r2SCAN+D3(BJ) predicts that PNO2F6 (space group C2/m) (+1% biaxial strain in the (001) plane) (remark: doubtful) has a directional harmonic mean hole mass ⟨1/mh*⟩⁻¹ of 9.082 m₀. HLE17 gives ZrTeHI (space group R3m, #160) a directional harmonic mean hole mass ⟨1/mh*⟩⁻¹ of 0.749 m₀. GLLB-SC gives Na2BaGeSSe3 (space group Cm, #8) a directional harmonic mean hole mass ⟨1/mh*⟩⁻¹ of 1.155 m₀. PBEsol predicts that Zn5CdSe2Te4 (space group P3m1, #156) has a directional harmonic mean hole mass ⟨1/mh*⟩⁻¹ of 0.227 m₀.